Simulation summary

Task: estimate the DFT-r2SCAN result for an In atom (bonded to 4 O; to 5 O without the defect; 3.79 Å from the defect) at an O vacancy holding one H (charge +1; as H on metal; the missing O was bonded to 1 In, 1 Ga and 2 Zn; nearest metals Zn at 1.9 Å, Zn at 2.0 Å, Ga at 2.1 Å, In at 2.4 Å and In at 3.3 Å) in amorphous In-Ga-Zn-O (In:Ga:Zn = 2:3:1) (remark: not checked against measurements; a learned potential made the glass; without the cell's charged background, about 0.2 eV higher per unit of positive charge; with the core hole its sign may differ).
Answer: initial-state contribution to the In 1s binding energy shift from the average over In atoms in the defect-free film 0.40 eV and defect-induced initial-state shift in the In 1s binding energy of the same atom 0.03 eV

Q: What does r²SCAN molecular dynamics give for the recoil ejection of SiH from the surface of initially bare Si(100), with buckled dimers (p(2×2)), then modified (added H: 6.8 per nm²) (kick along the outward normal to the group SiH as a whole, which has 3 Si-Si bonds to the surface and whose Si lies 1.40 Å below the highest atom, 1.18 nm² cell at 0 K) (remark: not checked against measurements)?
A: The estimated residual outward kinetic energy of SiH after escape, for a recoil energy of 9.627 eV is 0.01 eV and the estimated residual outward kinetic energy of SiH after escape, for a recoil energy of 9.929 eV is 0.47 eV.

Task: estimate the DFT-HSE06 result for the Mn$_{\mathrm{B}}$ defect in B1 N1 [F$\bar{4}$3m, cubic] (charge +2, spin 1, about Td symmetry, nucleus: Mn with 4 N at 1.73 Å, part of the defect and with the most spin) (remark: transition-metal guests' couplings missed their lab check; the orbital term is left out, and may be large).
Answer: isotropic part of the manganese-55 hyperfine interaction -45.4 MHz and ⁵⁵Mn anisotropic hyperfine coupling b (A∥ = a + 2b) 0.00 MHz

Task: estimate the RPBE at r²SCAN's lattice result for P on Ge's site next to P on Si's site in zinc-blende SiGe [F-43m] (an ordered alloy, charge 0, C3v symmetry).
Answer: average P–Si bond length over 3 neighbors, defect's P closest to Si, 64-site supercell, single k-point 2.271 Å and average P–Ge bond length over 3 neighbors, defect's P closest to Ge, 64-site supercell, single k-point 2.370 Å

Q: What does DFT-r2SCAN give for an ordered alloy with Si on 1 of 8 Ti sites in N1 Ti1 [Fm$\bar{3}$m, cubic] (neutral Ti7SiN8 cell of symmetry Fm-3m, in tension along [100], other stresses relaxed) (remark: not checked against measurements; earlier instabilities weren't tested; the pure host has one before its peak; too small to tell from the k-mesh's error)?
A: The solute-induced relative change in the host's ideal strength in tension is -1.4 %.

Task: estimate the DFT-r2SCAN result for the Si-C pair (Si on Ru's site and interstitial C) in Ru [P6$_{3}$/mmc, hexagonal] (96-site supercell, pair distance 2.05 Å, no shared host neighbors, C coordinated to 5 Ru) (remark: not checked against measurements; the interaction reaches far, so further shells and periodic images may matter).
Answer: E$_{b}$ (positive if bound) -0.187 eV

Task: estimate the DFT-r2SCAN result for Nb_i in a-SiN:H ([H] = 20 at.%) (ε$_{F}$ = E$_{g}$/2, referenced to the VBM) (remark: not checked against measurements; the glass is a bond-switching model; no lower charge was tried).
Answer: q of the most stable charge state 0.00 e

Task: estimate the B3LYP-D4/C-PCM result for the aqueous cleavage of the Si-O bond of Si(C(CH3)3)(CH3)2-OSiH3 (a cluster model of a silylated oxide or low-k film) by H3PO4 (extra explicit H2O: 3, etchant: 1 mol/L, pathway: direct, no adduct) (remark: this method missed its lab check).
Answer: free energy rise between the two structures that determine the ωB97M-V barrier (25 °C) 136.0 kJ mol⁻¹